- rubidium gold selenide (RbAu3Se2) [P-3m1, no. 164]: PBE electron effective mass 0.31 m_0
- tantalum oxide (Ta2O5) [Cmmm, no. 65], (010)-plane biaxial strain: +2.4%: GLLB-SC (remark: doubtful) electron effective mass 0.55 m_0
- Na2PdC2 [P-3m1]: optB88-vdW electron effective mass 0.22 m_0
- HfTiGe2O8 [Pm, no. 6], +1.6% uniaxial strain parallel to [010]: PBE (remark: doubtful) electron effective mass 5.17 m_0
- cesium lithium zinc fluoride (CsLiZnF4) [P4/mmm, no. 123], P = 2 GPa: PBE electron effective mass 0.54 m_0
- Li2TiSiO5 [P4/nmm, no. 129], biaxially strained by +1.5% in the (001) plane, cell otherwise fixed: r2SCAN electron effective mass 2.49 m_0
- Ca2SbTaO6 [I4/m]: PBE electron effective mass 0.57 m_0
- scandium bismuth aluminum oxide (Sc2BiAlO6) [Cm, no. 8]: mBJ electron effective mass 1.12 m_0